First-principles data

Task: estimate the PBEsol+SOC result for CuV₂O₆ (space group P-1).
Answer: magnetic moment 0.11 μB per atom

Q: What does GGA-PBEsol give for IrCr2BiO8 (space group Cmmm)?
A: The magnetic moment is 0.30 μB per atom.

Task: estimate the GAM result for ZrNi₇ (space group P-6m2).
Answer: magnetic moment 0.24 μB per atom

Q: What does r²SCAN give for MnFe5Co2 (space group Pmmm)?
A: The magnetic moment is 2.52 μB per atom.

Q: What does HSE give for Cs₂NaFeBr₆ (space group Fm-3m) (remark: not the ground state)?
A: The magnetic moment is 0.50 μB per atom.

Q: What does DFT-LDA give for Co₃AgAl₄ (space group P3m1) (same cell size and shape as Co₃CuAl₄)?
A: The magnetic moment is 0.31 μB per atom.

Q: What does r²SCAN give for Hf2FeN (space group P63/mmc) (on the lattice of Hf2GaN)?
A: The magnetic moment is 0.33 μB per atom.

Task: estimate the GAM result for Sc3Cu4 (space group I4/mmm) (+1.6% biaxial strain in the (001) plane).
Answer: magnetic moment 0.08 μB per atom

Task: estimate the HSE result for Fe3Ir (space group P4/mmm) (+3.6% biaxial strain in the (001) plane).
Answer: magnetic moment 2.53 μB per atom

Task: estimate the PBEsol+SOC result for C₁₄H₂₀MnN₂S₁₀ (space group P-1).
Answer: magnetic moment 0.11 μB per atom

Q: What does r²SCAN give for Mn3NbZn8 (space group P3m1) (on the lattice of Ti3NbZn8)?
A: The magnetic moment is 0.79 μB per atom.

Q: What does optB86b-vdW give for Cr2Fe5Pd3 (space group P2/m) (remark: doubtful)?
A: The magnetic moment is 0.85 μB per atom.

Q: What does GGA-PBEsol give for Fe4CoIn2 (space group R-3m) (-1.5% uniaxial strain along [0001])?
A: The magnetic moment is 1.44 μB per atom.

Q: What does DD-RSH-CAM give for C₆H₆Cl₆FeO₉Ru₂ (space group P-1) (under 0.5 GPa pressure)?
A: The magnetic moment is 0.13 μB per atom.

Q: What does TASK give for Ba₆Cu₅O₁₅ (space group R32)?
A: The magnetic moment is 0.27 μB per atom.

Task: estimate the GGA-PBEsol result for Fe₄Co₃NiB₄ (space group Amm2).
Answer: magnetic moment 0.76 μB per atom